DFT results

| crystal | case | method | remark | result |
|---|---|---|---|---|
| InGaZnO4 in the amorphous state | reaction In-O + H2O → In-OH + H-O of one molecule with one In-O bond, at one 2.19 Å bond picked as typical, with the attacked In bonded to 6 O, and the leaving O to 4 In at angles of 108°, 112° and 139° to the bond, before the molecule comes | r2SCAN+rVV10 | a learned potential made the glass | atoms-in-molecules (AIM) charge on the In undergoing attack 1.96 e; net Bader charge on the departing O -1.28 e |
| amorphous In2O3 | reaction In-O + HF → In-F + H-O of one molecule with one In-O bond, at one 2.18 Å bond picked as typical, with the attacked In bonded to 6 O, and the leaving O to 4 In at angles of 102°, 104° and 128° to the bond, in the product | r2SCAN+rVV10 | a learned potential made the glass; other bonds change too; the molecule falls apart with no barrier | atoms-in-molecules (AIM) charge on the In undergoing attack 1.92 e; net Bader charge on the departing O -1.30 e; AIM charge on the fluorine atom from the reactant molecule -0.81 e; partial charge (Bader) on the transferred H 0.64 e |